## clean Si(100)-p(2×2) with buckled dimers, surface Si atom (bonded to 3 Si, and to O of the adsorbate; 0.4 Å below the adsorbate-free surface's top heavy atom) beside intact adsorbed Cr(CO)6, adsorbed at a surface density of 0.85 × 10¹⁴ per cm²
PBEsol ΔSCF on r2SCAN+rVV10 geometries results
remark: its lab check passed, but had no case like this; less sure, as electrons probably drifted into a level that the hole pulls down
Si 2p3/2 BE (vs. E_vac of the adsorbate-free surface, one-point calibration to experiment): 105.32 eV
Si 2p3/2 chemical shift referenced to the substrate's own Si 2p3/2 line: 0.98 eV

## dehydrated a-SiO2 surface carrying free OH groups (1.4 per nm²) alongside strained, exposed Si atoms, Si atom (bonded to 3 C and N) of intact adsorbed SiMe3(NEt2), adsorbed at a surface density of 0.69 × 10¹⁴ per cm²
r2SCAN ΔSCF on r2SCAN+rVV10 geometries results
remark: its lab check passed, but had no case like this; one small patch, and a learned potential made the glass; the surface is metastable, as it has a lower form
Si 2p3/2 BE (vs. E_vac of the adsorbate-free surface, one-point calibration to experiment): 107.21 eV
Si 2p3/2 chemical shift referenced to the substrate's own Si 2p3/2 line: -1.60 eV
Si 2p3/2 core-level shift excluding final-state screening, relative to the same line of the substrate: -1.09 eV
Si 2p3/2 final-state shift vs. the substrate line: -0.51 eV